First-principles data

Compound; Space group; Case; Theory; Remark; Result
CH3CH(CH3)NC(CH2)NCH(CH3)CH3 on η2-CuAl(001), Al/Cu termination, axes chosen so that b < c < a; -; -; RPBE//rev-vdW-DF2; the same calculation in rev-vdW-DF2 missed its lab check; E_f [CH4(g)/NH3(g)/H2(g) reference] 8.40 eV
β-Si3N4(0001) with 6.0 NH2 and 6.0 NH per nm²; -; etch step (*N)2(*NH)Si(OCH3) + HCl(g) → (*N)2(*NH)SiCl + CH3OH(g) (HCl replacing OCH3), 1.50 nm² cell; HSE06-D3(BJ)//r2SCAN+rVV10 with a CCSD(T) cluster correction; "r2SCAN+rVV10 missed its lab check on barriers; a higher saddle may lie on the way; a proton is already shared or passed in the adsorbed state; the saddle may be that of another motion"; E(TS) − E(adsorbed reactants) 2.55 eV
amorphous Ga-Zn-O with Ga:Zn = 5:1; -; "O atom (bonded to 2 Ga and 1 Zn; 1.88 Å from the defect) at interstitial H (charge +1; as a hydroxyl; nearest metals Ga at 2.3 Å, Ga at 2.4 Å, Ga at 2.6 Å, Zn at 2.6 Å and Ga at 3.1 Å)"; r2SCAN; "such values missed their lab check; a learned potential made the glass"; "C_Q(¹⁷O) 4.94 MHz; asymmetry η_Q of the quadrupole coupling tensor 0.46"
2H-aluminum nitride; -; B dopant on an Al site paired with a S dopant on a N site (B_{Al}–S_{N}), charge -1, atom: S with 3 Al at 2.17 to 2.20 Å and 1 B at 2.72 Å, part of the defect; r2SCAN; -; net Bader charge on S in the ground state -1.62 e
NiSi2; Fm-3m; Co on Ni's site near Ni on Si's site; LAK + defect scattering theory; "not checked against measurements; the real crystal may never be dilute in its defects; probably only metastable against splitting into two defects"; residual resistivity per atomic percent in the dilute limit 20.9 μΩ cm per at.%
m-hafnia; -; Zr dopant on a Hf site paired with interstitial Cu (Zr_{Hf}–Cu_{i}), charge +2, spin 1/2, about C1 symmetry, nucleus: Zr with 7 O at 2.04 to 2.26 Å, part of the defect, 3.8 Å from the atom with the most spin; PBEsol on HSE06 geometries; not checked against measurements; ⁹¹Zr quadrupole coupling constant C_Q -24.0 MHz
loss of one H atom from adsorbed CH3CH2CH2 to the Ir(100) surface, leaving CH3CH2CH* and H*; -; -; rev-vdW-DF2; -; "TS C···H distance (bond cleavage) 1.53 Å; magnitude of the imaginary vibrational wavenumber at the saddle point, slab kept rigid 678 1/cm; net adsorbate charge at the transition state from Bader analysis -0.07 e; zero-point vibrational energy correction to the forward reaction barrier -0.10 eV"
gaseous ZnHCl; -; name: chlorohydridozinc; binary-encounter-Bethe (BEB) theory on G0W0 levels//ωB97X-D3(BJ); not checked against measurements; "total cross section for ionization by electron impact at 12 eV 0.0674 Å²; total cross section for ionization by electron impact at 15 eV 1.05 Å²; total cross section for ionization by electron impact at 20 eV 2.60 Å²; total cross section for ionization by electron impact at 30 eV 4.74 Å²; total cross section for ionization by electron impact at 50 eV 6.44 Å²; total cross section for ionization by electron impact at 70 eV 6.82 Å²"
chd* → cyclo[CH2CHCHCHCHCH]* + H* on Ru(0001) at a C2H5 precoverage of 4.9 nm⁻²; -; 1.02 nm² cell, chd: 1,3-cyclohexadiene; RPBE//rev-vdW-DF2; "the layer has a lower arrangement that the search missed; the layer rearranges into a higher form than its reference, and a lower one may exist; the search may have missed a lower arrangement of the layer; any barrier to entering the layer is left out"; transition-state energy referenced to the vapour-phase reactant 2.02 eV
hydroxylated (101) face of α-cristobalite SiO2 with 4.9 OH nm⁻² present as single silanols; -; band of the O-H stretch of weakly hydrogen-bonded OH bonded to Si (one mode per cell) at the reacting site before the step O-SiMe3* + InMe3 → O-InMe2* + SiMe4 (earlier: SiMe3(NMe2) binds at O-H and loses NMe2 as HNMe2), cell covering 1.6 square nanometres; PBEsol; "not checked against measurements; rough, from few k-points"; per-cell infrared absorption intensity summed over x and y in the surface plane 420 km/mol
H2S/zb-ZnS(110) (one molecule per top-layer Zn, 1/3 dissociated into SH and H); -; band of the symmetric S-H stretch of hydrogen-bonded SH2 bonded to Zn (one mode per cell) at the reacting site after the step S-H* + MoO2Cl2 → S-MoO2Cl* + HCl, cell covering 1.2 square nanometres; r2SCAN+rVV10; the product may have lower forms; "harm. freq. 2379 1/cm; harmonic wavenumber with deuterium substituted for hydrogen 1707 1/cm"
reaction Rh(cod)(Cp)* → Rh(Cp)* + cod* on Rh(111) precovered with 1.3 (Cp) per nm²; -; 1.57 nm² cell, cod: 1,5-cyclooctadiene; harmonic transition-state theory on RPBE//rev-vdW-DF2; "DFT didn't follow the whole path; may be too fast, as any rise to the separated fragments isn't counted"; log10 of the probability of reaction per impinging gas molecule at 300 °C, provided the layer does not block it -26.5
SiH3CH3(ads) → SiH2CH3(ads) + H(ads) on iPr-amd-precovered (1.3 nm⁻²) Co/Si-terminated CoSi(100); -; 1.56 nm² cell, iPr-amd: N,N'-diisopropylacetamidinate; r2SCAN+rVV10//rev-vdW-DF2; "the same calculation in rev-vdW-DF2 missed its lab check on clean surfaces' barriers; it may split as it lands; the slab's lower magnetic state isn't used"; activation energy from the adsorbed reactant 0.21 eV
bare Ni(111); -; ordered monolayer of the phosphonic acid C8H19O3P (R-PO(OH)2 → RPO3H* + ½ H2, R = octyl), 3.21 molecules per nm², 1 per cell; optB88-vdW on rev-vdW-DF2 geometries; "not checked against measurements; uncertain by about 0.2 μB"; change in slab spin moment due to the molecular overlayer (ferromagnetic state) 0.1 μB per molecule
elementary step HCHO* → HCO* + H* on CH2CHCH2-covered Mo(110) with 2.7 preadsorbed CH2CHCH2 per nm²; -; 1.12 nm² of surface per periodic cell; optB88-vdW//rev-vdW-DF2; not checked against measurements; reaction energy at infinite separation of the adsorbed species -0.58 eV
hydrogen-terminated silicon (111) with one Si-H bond per top-layer atom; -; etch step (*Si)GeF3 → *SiF + GeF2(g) (GeF2 leaving), computational cell spanning 1.15 nm² in the surface plane; r2SCAN+rVV10; -; "zero-point correction to the activation barrier -0.04 eV; zero-point correction to the reaction energy to the separated products -0.04 eV"
polar dissociation channel e⁻ + MoO2Cl2(THF)(g) → MoOCl2(THF)⁺(g) + O⁻(g) + e⁻; -; thf: tetrahydrofuran; r2SCAN-D4//ωB97X-D3(BJ); not checked against measurements; reaction threshold energy from thermochemistry at 0 K 11.36 eV
bare CoSi2(111), ending in a Si-Co-Si trilayer; -; ordered monolayer of the carboxylic acid C5H10O2 (R-COOH → RCOO* + ½ H2, R = butyl), molecular coverage 3.28 nm⁻², 2 per periodic cell; r2SCAN+rVV10 on rev-vdW-DF2 geometries; not checked against measurements; "ΔE_rxn per molecule (vs uncoated surface + gas, negative if favourable) -1.51 eV; surface work function prior to functionalisation 5.34 eV"
amorphous HfO2 on amorphous InGaZn4O7; -; "O atom (bonded to 1 Ga at 1.85 Å and 3 Zn at 2.06 to 2.18 Å; 4.9 Å from the defect's centre; 5.9 Å into the amorphous InGaZn4O7 from the other interface) at an O vacancy (charge +2; 5.5 Å into the amorphous InGaZn4O7 from the interface) in a stack"; PBEsol ΔSCF on HSE06 geometries; "atoms' shifts narrowly missed their lab check; one small model of the interface; includes a wider rearrangement of the stack"; "change in the same atom's O 1s binding energy on introducing the defect 0.60 eV; initial-state part of the defect-induced O 1s BE shift (same atom, with vs. without the defect) 0.75 eV; final-state component of the O 1s CLS vs. the same atom in the defect-free cell -0.15 eV"
hafnon (hafnium orthosilicate); -; B dopant on a Si site paired with interstitial H (B_{Si}–H_{i}), charge -1, spin 1/2, about C1 symmetry, nucleus: Hf with 8 O at 2.10 to 2.35 Å, 3.41 Å from the atom with the most spin; PBEsol on HSE06 geometries; this charge is never the stable one; Voronoi spin population of the atom 0.022 electrons
the intermediate in the aqueous cleavage of the Si-N bond of Si(OH)3-NH2 (a cluster model of silicon nitride) by OH⁻; -; "6 further explicit waters, etchant at 1 mol/L, associative path; at this point: adduct"; B3LYP-D4/C-PCM; -; d(Si–N) for the bond to the leaving group 2.053 Å
polar orthorhombic ZrO2 (space group 29) with cation-site La at 6.25% and compensating O vacancies on 1.56% of the O sublattice; -; (001) layer under equibiaxial strain of -1%, one Zr30La2O63 special quasi-random cell, domain-wall-free switching through Pbcm with oxygen displaced across the cation layers; r2SCAN+rVV10; "this method missed its lab check; real films switch at far lower fields"; "intrinsic E_c from the steepest slope of the path (forward) 14.7 MV/cm; homogeneous-switching coercive field from the path's steepest slope, backward 13.7 MV/cm"
amorphous In-Ga-Zn-O (In:Ga:Zn = 2:3:1); -; "O atom (bonded to 2 Ga and 2 Zn; to 2 Ga and 1 Zn without the defect; 2.26 Å from the defect) at an O vacancy with one H 3.0 Å away (charge -1; as H on metal; the missing O was bonded to 2 Ga and 1 Zn; the metals nearest to the vacant site are Zn at 1.8 Å, In at 2.0 Å, In at 2.5 Å, Ga at 3.3 Å and Ga at 3.5 Å)"; HSE06 on r2SCAN geometries; "such values missed their lab check; a learned potential made the glass; metals trap two of the electrons, and in HSE06 such forms are almost never as stable as charge +1; includes a lasting rearrangement of the glass"; C_Q(¹⁷O) -1.32 MHz
(01-12) facet of InF3; -; ligand transfer F* + B(CH3)3 → CH3* + BF(CH3)2, which hands CH3 to a top In atom (originally bonded to 6 F), simulation cell with a 1.17 nm² cross-section parallel to the surface; r2SCAN+rVV10; -; "QTAIM charge of the reacting F atom in the transition state -0.83 e; QTAIM charge of the reacting B atom in the transition state 2.07 e; QTAIM charge of the reacting C atom in the transition state -0.59 e"